Calculated properties

| formula | space group | functional | E_form [eV per atom] | lab value |
|---|---|---|---|---|
| NiSn | #194 | DFT (r2SCAN) | -0.2 | NiSn (phase not stated): formation enthalpy -62.7 kJ/mol (298 K) |